Calculated properties

formula, space group, case, functional, remark, result
C4S6, P21/c, -, rVV10, without LO-TO splitting, highest zone-center phonon 1398 cm-1
Sr2Hf3S8, C2/m, at 4 GPa, DD-r2SCANH, -, computed smallest direct gap 3.044 eV